Computed values

At the PBEsol level, trigonal ScIn2N3 in P-3m1 shows a hole eff. mass (directional harmonic avg.) of 0.401 mₑ, an isotropic shear modulus μ (Hill approximation) of 110.0 GPa, an isotropic Young's modulus in the Voigt–Reuss–Hill (VRH) scheme of 276.9 GPa, an elastic stiffness c11 of 367.1 GPa and an elastic stiffness c12 of 113.4 GPa.